CaBeSi2N4 (I-4) was studied in DFT (PBEsol), where its elastic stiffness constant C13 equals 141.4 GPa, its elastic stiffness constant C33 equals 145.6 GPa, its elastic stiffness constant C44 equals 93.93 GPa, its Poisson's ratio (Hill) equals 0.318, its vL (polycrystal) equals 8.694 km/s and its transverse elastic wave velocity in the polycrystal equals 4.491 km/s. LuInS2 (P6_3/mmc) was studied in DFT (PBEsol), where its elastic stiffness constant C13 equals 29.42 GPa, its elastic stiffness constant C33 equals 107.2 GPa, its elastic stiffness constant C44 equals 26.58 GPa, its Poisson's ratio (Hill) equals 0.253, its vL (polycrystal) equals 3.763 km/s and its transverse elastic wave velocity in the polycrystal equals 2.164 km/s. Within DFT (PBEsol), CsAg3Se2 (P-3m1) is found to have an elastic stiffness constant C13 of 9.30 GPa, an elastic stiffness constant C33 of 9.66 GPa, an elastic stiffness constant C44 of 10.73 GPa, a Poisson's ratio (Hill) of 0.248, a vL (polycrystal) of 2.067 km/s and a transverse elastic wave velocity in the polycrystal of 1.197 km/s. Within DFT (PBEsol), FrLi3S2 (P-3m1) is found to have an elastic stiffness constant C13 of 6.31 GPa, an elastic stiffness constant C33 of 8.38 GPa, an elastic stiffness constant C44 of 5.77 GPa, a Poisson's ratio (Hill) of 0.289, a vL (polycrystal) of 2.285 km/s and a transverse elastic wave velocity in the polycrystal of 1.245 km/s.